- Ti3Zn (Pm-3m): RPA@r2SCAN energy of formation -0.08 eV per atom
- orthorhombic AgCu2 (Cmcm): MACE-MPA-0 (machine-learned potential) energy of formation 0.09 eV per atom
- orthorhombic InGa2As2Sb (Imm2): DFT-PBEsol energy of formation -0.18 eV per atom
- Cr4BC (P4/mbm), 2 + 2 superlattice: r2SCAN+rVV10 energy of formation -0.05 eV per atom
- tetragonal LaTa2Sn2 (I4/mmm): DFT-r2SCAN energy of formation -0.29 eV per atom
- cubic perovskite SrGeO3: SCAN (remark: doubtful: it includes the strain energy of another functional's geometry) energy of formation -2.50 eV per atom
- triclinic ZnSnGePAs (P1): PET-MAD-S 1.6 (machine-learned potential) energy of formation -0.07 eV per atom
- tetragonal Nb2CoIrNi8 (P-4m2), 1/1 superlattice: DFT-r2SCAN energy of formation -0.23 eV per atom